Calculated properties

Calculations on Cs₂KRbAgAuP₂ (P1, No. 1) with PBEsol yield a ΔHf of -0.39 eV per atom.